Calculated properties

r2SCAN with spin–orbit coupling predicts that holes in Sr3Ga3TaSi2O14 (space group P321) (remark: The holes are so heavy that they may hop rather than move in bands, which the calculation assumes) has a Seebeck coefficient at 600 K (doping 1e+18 per cm³) of 798 μV/K, a Seebeck coefficient at 600 K (doping 1e+19 per cm³) of 600 μV/K, a Seebeck coefficient at 600 K (doping 1e+20 per cm³) of 402 μV/K and a Seebeck coefficient at 600 K (doping 1e+21 per cm³) of 202 μV/K.